Simulation summary

harmonic transition-state theory on r2SCAN+rVV10//rev-vdW-DF2 predicts that the Langmuir–Hinshelwood step NH₃* + O* → NH₂* + OH* on the Ni-terminated (100) face of δ-Ni₂Si (lattice parameters b < a < c) (remark: the same calculation in rev-vdW-DF2 missed its lab check on barriers) has a log10 of the forward rate constant in s⁻¹ at 200 °C, per site at unit coverages of 4.5, a log10 of the forward rate constant in s⁻¹ at 300 °C, per site at unit coverages of 5.7, a log10 of the forward rate constant in s⁻¹ at 400 °C, per site at unit coverages of 6.6 and a log10 of the backward rate constant in site⁻¹ s⁻¹ at 300 °C and unit coverages of 6.6.
harmonic transition-state theory on rev-vdW-DF2 predicts that the reaction CCHCHCO* → CCHCHC* + O* on Rh(211) (remark: this method missed its lab check on barriers) has a log₁₀ of the forward rate constant k_f (s⁻¹) at 200 °C of 2.3, a log₁₀ of the forward rate constant k_f (s⁻¹) at 300 °C of 4.1, a log₁₀ of the forward rate constant k_f (s⁻¹) at 400 °C of 5.4 and a log10 of the backward rate constant in site⁻¹ s⁻¹ at 300 °C and unit coverages of 2.3.
harmonic transition-state theory on optB88-vdW//rev-vdW-DF2 gives the reaction BHOH* → BOH* + H* on W(110) (remark: the same calculation in rev-vdW-DF2 missed its lab check on barriers) a log₁₀ of the forward rate constant k_f (s⁻¹) at 200 °C of 11.8, a log₁₀ of the forward rate constant k_f (s⁻¹) at 300 °C of 12.1, a log₁₀ of the forward rate constant k_f (s⁻¹) at 400 °C of 12.3 and a log10 of the backward rate constant in site⁻¹ s⁻¹ at 300 °C and unit coverages of 9.6.
harmonic transition-state theory on r2SCAN+rVV10//rev-vdW-DF2 gives the reaction SiCl3N(C(CH3)(NCH3))(CH3)* → SiCl2N(C(CH3)(NCH3))(CH3)* + Cl* on Ni/Si-terminated NiSi(111) (remark: the same calculation in rev-vdW-DF2 missed its lab check on barriers; a lower, chelated state may have been missed) a log₁₀ of the forward rate constant k_f (s⁻¹) at 200 °C of 3.8, a log₁₀ of the forward rate constant k_f (s⁻¹) at 300 °C of 5.5 and a log₁₀ of the forward rate constant k_f (s⁻¹) at 400 °C of 6.7.
harmonic transition-state theory on optB88-vdW//rev-vdW-DF2 predicts that SiBr₃CH₃* dissociation to SiBr₃* + CH₃* on Si-terminated MoSi₂(112) (tetragonal phase) (remark: the same calculation in rev-vdW-DF2 missed its lab check on barriers) has a log₁₀ of the forward rate constant k_f (s⁻¹) at 200 °C of -2.9, a log₁₀ of the forward rate constant k_f (s⁻¹) at 300 °C of -0.1, a log₁₀ of the forward rate constant k_f (s⁻¹) at 400 °C of 1.9, a log10 of the backward rate constant in site⁻¹ s⁻¹ at 300 °C and unit coverages of -10.6 and a common logarithm of the reaction probability per molecule striking the surface from the gas at 300 °C of -11.7.
harmonic transition-state theory on RPBE//rev-vdW-DF2 predicts that the reaction Ru(acac)2(CO)* → Ru(acac)2* + CO* on Ru(0001) (acac: acetylacetonate) has a log₁₀ of the forward rate constant k_f (s⁻¹) at 200 °C of 11.3, a log₁₀ of the forward rate constant k_f (s⁻¹) at 300 °C of 11.7, a log₁₀ of the forward rate constant k_f (s⁻¹) at 400 °C of 11.9 and a log10 of the backward rate constant in site⁻¹ s⁻¹ at 300 °C and unit coverages of 12.8.
harmonic transition-state theory on rev-vdW-DF2 gives MoO₂Br₂* decomposition to MoO₂Br* + Br* over Mo/N-terminated β-Mo₂N(001) (remark: this method missed its lab check on barriers; it probably has a faster way to split) a log₁₀ of the forward rate constant k_f (s⁻¹) at 200 °C of 10.8, a log₁₀ of the forward rate constant k_f (s⁻¹) at 300 °C of 11.1, a log₁₀ of the forward rate constant k_f (s⁻¹) at 400 °C of 11.4, a log10 of the backward rate constant in site⁻¹ s⁻¹ at 300 °C and unit coverages of 11.1 and a common logarithm of the reaction probability per molecule striking the surface from the gas at 300 °C of 0.0.
harmonic transition-state theory on optB88-vdW//rev-vdW-DF2 gives the reaction Ir(MeCp)(cod)* + O* → Ir(cyclo[CCH2CH2CHCHCH2CH2CH])(MeCp)* + OH* on Ir(111) (cod: 1,5-cyclooctadiene) (remark: the same calculation in rev-vdW-DF2 missed its lab check on barriers; a lower path, on which other bonds change too, may exist) a log10 of the forward rate constant in s⁻¹ at 200 °C, per site at unit coverages of 2.7, a log10 of the forward rate constant in s⁻¹ at 300 °C, per site at unit coverages of 4.5, a log10 of the forward rate constant in s⁻¹ at 400 °C, per site at unit coverages of 5.8 and a log10 of the backward rate constant in site⁻¹ s⁻¹ at 300 °C and unit coverages of -13.2.
harmonic transition-state theory on rev-vdW-DF2 predicts that the dissociation of adsorbed Al(N(CH₃)₂)(acac) into adsorbed Al(N(CH₃)₂) and adsorbed acac on the Al/Sc-terminated Al₃Sc(111) surface (acac: acetylacetonate) (remark: this method missed its lab check on barriers; DFT didn't follow the whole path) has a log₁₀ of the forward rate constant k_f (s⁻¹) at 200 °C of 3.7, a log₁₀ of the forward rate constant k_f (s⁻¹) at 300 °C of 5.3, a log₁₀ of the forward rate constant k_f (s⁻¹) at 400 °C of 6.5 and a log10 of the backward rate constant in site⁻¹ s⁻¹ at 300 °C and unit coverages of 7.4.
harmonic transition-state theory on RPBE//rev-vdW-DF2 gives CH₃N(C)CH₂CNCH₃* → CH₃N(C)CH₂CNCH₂* + H* on Ni(111) a log₁₀ of the forward rate constant k_f (s⁻¹) at 200 °C of 0.1, a log₁₀ of the forward rate constant k_f (s⁻¹) at 300 °C of 2.3, a log₁₀ of the forward rate constant k_f (s⁻¹) at 400 °C of 3.9 and a log10 of the backward rate constant in site⁻¹ s⁻¹ at 300 °C and unit coverages of 7.0.
harmonic transition-state theory on r2SCAN+rVV10//rev-vdW-DF2 gives the COOH* fragmentation step giving CO* + OH* on a CoSi(100) slab with an Co/Si mixed termination (remark: the same calculation in rev-vdW-DF2 missed its lab check on barriers; the saddle is mainly another motion than the bond's breaking; the slab's lower magnetic state isn't used) a log₁₀ of the forward rate constant k_f (s⁻¹) at 200 °C of 5.6, a log₁₀ of the forward rate constant k_f (s⁻¹) at 300 °C of 7.0 and a log₁₀ of the forward rate constant k_f (s⁻¹) at 400 °C of 8.0.
harmonic transition-state theory on r2SCAN+rVV10//rev-vdW-DF2 gives the reaction Si₂* → 2 Si* on Al-terminated Al₃Ta(110) (remark: the same calculation in rev-vdW-DF2 missed its lab check on barriers) a log₁₀ of the forward rate constant k_f (s⁻¹) at 200 °C of 4.9, a log₁₀ of the forward rate constant k_f (s⁻¹) at 300 °C of 6.3, a log₁₀ of the forward rate constant k_f (s⁻¹) at 400 °C of 7.3 and a log10 of the backward rate constant in site⁻¹ s⁻¹ at 300 °C and unit coverages of 11.5.
harmonic transition-state theory on rev-vdW-DF2 predicts that the reaction RuH(PF3)3* → Ru(PF3)3* + H* on Al-terminated RuAl(100) (remark: this method missed its lab check on barriers) has a log₁₀ of the forward rate constant k_f (s⁻¹) at 200 °C of 7.4, a log₁₀ of the forward rate constant k_f (s⁻¹) at 300 °C of 8.5, a log₁₀ of the forward rate constant k_f (s⁻¹) at 400 °C of 9.2 and a log10 of the backward rate constant in site⁻¹ s⁻¹ at 300 °C and unit coverages of 3.5.
harmonic transition-state theory on RPBE//rev-vdW-DF2 predicts that the dissociation of adsorbed CH₂CHN(CH₂)CH₂ into adsorbed CH₂CHNCH₂ and CH₂ on the Si-terminated NiSi₂(111) surface has a log₁₀ of the forward rate constant k_f (s⁻¹) at 200 °C of -0.1, a log₁₀ of the forward rate constant k_f (s⁻¹) at 300 °C of 2.3, a log₁₀ of the forward rate constant k_f (s⁻¹) at 400 °C of 4.0 and a log10 of the backward rate constant in site⁻¹ s⁻¹ at 300 °C and unit coverages of 4.8.
harmonic transition-state theory on optB88-vdW//rev-vdW-DF2 gives the CH₂NH* fragmentation step giving CH₂* + NH* on a RhAl(110) slab with an Al/Rh mixed termination (remark: the same calculation in rev-vdW-DF2 missed its lab check on barriers) a log₁₀ of the forward rate constant k_f (s⁻¹) at 200 °C of 4.0, a log₁₀ of the forward rate constant k_f (s⁻¹) at 300 °C of 5.6, a log₁₀ of the forward rate constant k_f (s⁻¹) at 400 °C of 6.8, a log10 of the backward rate constant in site⁻¹ s⁻¹ at 300 °C and unit coverages of 4.1 and a common logarithm of the reaction probability per molecule striking the surface from the gas at 300 °C of -1.0.
harmonic transition-state theory on RPBE//rev-vdW-DF2 predicts that the reaction Pt(CH2CHCH2)2* + H* → Pt(CH2CHCH2)* + CH3CHCH2* on Si-terminated PtSi(011) (axes b < a < c) (remark: the saddle is only one stage's, and another may be higher; DFT didn't follow the whole path) has a log10 of the forward rate constant in s⁻¹ at 200 °C, per site at unit coverages of -6.9, a log10 of the forward rate constant in s⁻¹ at 300 °C, per site at unit coverages of -3.5, a log10 of the forward rate constant in s⁻¹ at 400 °C, per site at unit coverages of -1.0 and a log10 of the backward rate constant in site⁻¹ s⁻¹ at 300 °C and unit coverages of -4.4.
harmonic transition-state theory on optB88-vdW//rev-vdW-DF2 gives the formation of 2 boron adatoms from adsorbed B2 on silicon-terminated IrSi(011) in the b < a < c cell setting (remark: the same calculation in rev-vdW-DF2 missed its lab check on barriers) a log₁₀ of the forward rate constant k_f (s⁻¹) at 200 °C of -0.3, a log₁₀ of the forward rate constant k_f (s⁻¹) at 300 °C of 2.0, a log₁₀ of the forward rate constant k_f (s⁻¹) at 400 °C of 3.7 and a log10 of the backward rate constant in site⁻¹ s⁻¹ at 300 °C and unit coverages of 9.3.
harmonic transition-state theory on rev-vdW-DF2 gives NH₃* dissociation to NH₂* + H* on F/Mo(110) with 7.1 F atoms/nm² (slab cell with a surface area of 1.12 nm²) (remark: this method missed its lab check on clean surfaces' barriers; the barrier may be too high, as the path starts above the reactants' lowest state; the layer rearranges into a higher form than its reference, and a lower one may exist) a log₁₀ of the forward rate constant k_f (s⁻¹) at 200 °C of 4.3, a log₁₀ of the forward rate constant k_f (s⁻¹) at 300 °C of 5.8, a log₁₀ of the forward rate constant k_f (s⁻¹) at 400 °C of 6.9 and a log10 of the backward rate constant in site⁻¹ s⁻¹ at 300 °C and unit coverages of 2.1.
harmonic transition-state theory on r2SCAN+rVV10//rev-vdW-DF2 predicts that the reaction of surface-bound Si₂H₆ with one iodine adatom to yield SiH₃SiH₂ and HI, both adsorbed, on the Si-terminated (210) face of HfSi (b axis shortest, a axis longest) (remark: the same calculation in rev-vdW-DF2 missed its lab check on barriers) has a log10 of the forward rate constant in s⁻¹ at 200 °C, per site at unit coverages of -2.2, a log10 of the forward rate constant in s⁻¹ at 300 °C, per site at unit coverages of 0.7, a log10 of the forward rate constant in s⁻¹ at 400 °C, per site at unit coverages of 2.7 and a log10 of the backward rate constant in site⁻¹ s⁻¹ at 300 °C and unit coverages of 7.5.
harmonic transition-state theory on r2SCAN+rVV10//rev-vdW-DF2 predicts that the reaction Al(CH3)3* → Al(CH3)2* + CH3* on Al/Ni-terminated NiAl(110) precovered with 2.4 acac per nm² (1.64 nm² cell, acac: acetylacetonate) (remark: the same calculation in rev-vdW-DF2 missed its lab check on clean surfaces' barriers; may be too fast, as any rise to the separated fragments isn't counted) has a log₁₀ of the forward rate constant k_f (s⁻¹) at 200 °C of 11.3, a log₁₀ of the forward rate constant k_f (s⁻¹) at 300 °C of 11.6, a log₁₀ of the forward rate constant k_f (s⁻¹) at 400 °C of 11.8 and a log10 γ (reaction probability per gas-phase collision with the surface, no blocking by the layer, 300 °C) of -1.5.
harmonic transition-state theory on optB88-vdW//rev-vdW-DF2 predicts that the reaction cyclo[CH2CH2CH2CH2CH]* → cyclo[CH2CH2CH2CHCH]* + H* on Si-terminated MnP-type RhSi(011) (axes b < a < c) (remark: the same calculation in rev-vdW-DF2 missed its lab check on barriers) has a log₁₀ of the forward rate constant k_f (s⁻¹) at 200 °C of 1.2, a log₁₀ of the forward rate constant k_f (s⁻¹) at 300 °C of 3.3, a log₁₀ of the forward rate constant k_f (s⁻¹) at 400 °C of 4.8 and a log10 of the backward rate constant in site⁻¹ s⁻¹ at 300 °C and unit coverages of 7.3.
harmonic transition-state theory on r2SCAN+rVV10//rev-vdW-DF2 gives the reaction Al(iPr-amd)(CH3)2* → Al(CH3)2* + iPr-amd* on Cu(111) (iPr-amd: N,N'-diisopropylacetamidinate) (remark: the same calculation in rev-vdW-DF2 missed its lab check on barriers) a log₁₀ of the forward rate constant k_f (s⁻¹) at 200 °C of 4.1, a log₁₀ of the forward rate constant k_f (s⁻¹) at 300 °C of 5.3, a log₁₀ of the forward rate constant k_f (s⁻¹) at 400 °C of 6.2, a log10 of the backward rate constant in site⁻¹ s⁻¹ at 300 °C and unit coverages of 9.2 and a common logarithm of the reaction probability per molecule striking the surface from the gas at 300 °C of -2.7.
harmonic transition-state theory on rev-vdW-DF2 predicts that the reaction CH3CH(CH3)N* → CH3C(CH3)N* + H* on Si-terminated CoSi2(111) (remark: this method missed its lab check on barriers) has a log₁₀ of the forward rate constant k_f (s⁻¹) at 200 °C of 9.1, a log₁₀ of the forward rate constant k_f (s⁻¹) at 300 °C of 9.7, a log₁₀ of the forward rate constant k_f (s⁻¹) at 400 °C of 10.2 and a log10 of the backward rate constant in site⁻¹ s⁻¹ at 300 °C and unit coverages of 3.2.
harmonic transition-state theory on r2SCAN+rVV10//rev-vdW-DF2 gives the dissociation of adsorbed CH₃NH into adsorbed CH₃ and NH on the Si-terminated NbSi₂(101̄2) surface (remark: the same calculation in rev-vdW-DF2 missed its lab check on barriers; the surface itself rearranges) a log₁₀ of the forward rate constant k_f (s⁻¹) at 200 °C of -10.6, a log₁₀ of the forward rate constant k_f (s⁻¹) at 300 °C of -6.3, a log₁₀ of the forward rate constant k_f (s⁻¹) at 400 °C of -3.2 and a log10 of the backward rate constant in site⁻¹ s⁻¹ at 300 °C and unit coverages of -14.0.
harmonic transition-state theory on r2SCAN+rVV10//rev-vdW-DF2 predicts that the reaction Ta(NH)Cl3* → Ta(NH)Cl2* + Cl* on N-terminated ε-TaN(10-11) (remark: the same calculation in rev-vdW-DF2 missed its lab check on barriers; no saddle, as the path falls straight to the products) has a log₁₀ of the forward rate constant k_f (s⁻¹) at 200 °C of 13.0, a log₁₀ of the forward rate constant k_f (s⁻¹) at 300 °C of 13.1, a log₁₀ of the forward rate constant k_f (s⁻¹) at 400 °C of 13.1 and a log10 of the backward rate constant in site⁻¹ s⁻¹ at 300 °C and unit coverages of 3.4.
harmonic transition-state theory on r2SCAN+rVV10//rev-vdW-DF2 gives the reaction Hf(NH2)Cl4* + H* → Hf(NH2)Cl3* + HCl* on Hf/N-terminated HfN(100) (remark: the same calculation in rev-vdW-DF2 missed its lab check on barriers; the program warned about an electronic state; close to its periodic image, so may depend on the cell's size; freeing the products takes more than this barrier; only an estimate, as no saddle converged; a reactant or product has no intact minimum) a log10 of the forward rate constant in s⁻¹ at 200 °C, per site at unit coverages of -11.5, a log10 of the forward rate constant in s⁻¹ at 300 °C, per site at unit coverages of -7.2 and a log10 of the forward rate constant in s⁻¹ at 400 °C, per site at unit coverages of -4.2.